First-principles data

CsCl-type CoSi [Pm-3m]
functional: LDA
density of states within about 0.2 eV of the Fermi level: 0.980 states/eV per atom
mean Fermi velocity: 2.666 10⁵ m/s
spin polarisation near the Fermi level: -37.81 %
largest spin moment on one atom: 0.286 μB

PtSTe [P3m1], at 1 GPa
functional: vdW-DF-cx
density of states within about 0.2 eV of the Fermi level: 0.286 states/eV per atom
mean Fermi velocity: 4.876 10⁵ m/s